At the PBE level, LiCuCl2 (P4/mmm) shows a formation energy of -1.04 eV per atom.

According to PBE, ordered Sn$_{0.5}$Si$_{0.5}$O$_{2}$ (F222) (-2% biaxial strain parallel to (001)) has an energy relative to the unstrained structure of 3.105 meV atom⁻¹ and a mean in-plane stress (negative in compression) of -1.300 GPa.

According to PBE, LuGaAl2O6 (R3) has a theoretical VBM–CBM gap of 4.04 eV.

According to RPBE, HfZrWN3 (P3m1) has an average volume per atom of 11.4 Å³ per atom.